Computed values

compound; space group; theory; bulk modulus [GPa]
orthorhombic MgInBr₃; Pnma; r2SCAN+rVV10; 21
orthorhombic K₂Te₂ (potassium ditelluride); Pbam; r2SCAN+rVV10; 19
monoclinic Be₂PN₃; Cc; DFT (r2SCAN); 231
orthorhombic Be₂PH; Pmc2₁; r2SCAN+rVV10; 80